Calculated properties

Cu₂InO₄ (space group I4₁/a, no. 88) / r2SCAN+U / rigidity modulus 70 GPa / modulus of elasticity 186 GPa
AlCo₂O₄ (space group Imma, no. 74) / r2SCAN+U / rigidity modulus 94 GPa / modulus of elasticity 246 GPa
FeInO₂₄P₆Ti₂Zn₂ (space group R3, no. 146) / r2SCAN+U / rigidity modulus 51 GPa / modulus of elasticity 136 GPa
face-centered cubic Ir / r2SCAN+rVV10 / rigidity modulus 248 GPa / modulus of elasticity 615 GPa [observed: shear modulus 210 GPa (fcc), Young's modulus 517 GPa (fcc, 293 K, static)]